compound  system  method  remark  result
amorphous ternary oxide containing gallium and zinc in a mole ratio of 1 to 1  Ga atom (bonded to 4 O; 2.85 Å from the defect) at an O vacancy holding one H (charge +1; as H on metal; the missing O was bonded to 2 Ga and 1 Zn; nearest metals Ga at 1.8 Å, Zn at 2.1 Å, Ga at 2.8 Å, Zn at 2.9 Å and Ga at 3.2 Å)  LAK on r2SCAN geometries  such values missed their lab check; a learned potential made the glass; the sign means little, as η is near 1  ⁷¹Ga QCC (C_Q) -25.4 MHz
gaseous InEt2Cl  name: chlorodiethylindium  G0W0@ωB97X-D3(BJ)//ωB97X-D3(BJ)  not checked against measurements  ionization energy of occupied level 8, counted from the highest, degenerate levels grouped 15.3 eV; ionization energy of occupied level 9, counted from the highest, degenerate levels grouped 20.1 eV; ionization energy of occupied level 10, counted from the highest, degenerate levels grouped 23.0 eV; ionization energy of occupied level 11, counted from the highest, degenerate levels grouped 23.8 eV; ionization energy of occupied level 12, counted from the highest, degenerate levels grouped 24.5 eV; ionization energy of occupied level 13, counted from the highest, degenerate levels grouped 24.7 eV
C substituting for O near the a-Al<sub>2</sub>O<sub>3</sub>/a-InGaZn<sub>4</sub>O<sub>7</sub> interface  0.3 Å into the amorphous Al2O3 from interface 1  TASK  one site in one model; a metastable level in HSE06; includes a wider rearrangement of the stack; the same calculation in HSE06 missed its lab check  +4/+3 trap level above the valence band edge of amorphous InGaZn<sub>4</sub>O<sub>7</sub> 1.36 eV; +3/+2 trap level above the valence band edge of amorphous InGaZn<sub>4</sub>O<sub>7</sub> 1.17 eV; +2/+1 trap level above the valence band edge of amorphous InGaZn<sub>4</sub>O<sub>7</sub> 1.89 eV; -1/-2 trap level above the valence band edge of amorphous InGaZn<sub>4</sub>O<sub>7</sub> 1.84 eV
non-crystalline Al<sub>2</sub>O<sub>3</sub> carrying 7.2 OH per nm² of surface  N atom (in C12H33N4Zr; bonded to 2 C and Zr; one of 3 alike) of reacted Zr(NEtMe)4 (turned into C12H33N4Zr (with H from the slab, on O)), coverage 0.45 per nm²  r2SCAN ΔSCF on r2SCAN+rVV10 geometries  its lab check passed, but had no case like this; one small patch, and a learned potential made the glass; the surface is metastable, as it has a lower form; other products may be lower  N 1s binding energy (referenced to the vacuum level of the adsorbate-free surface, calibrated to one measured line) 402.87 eV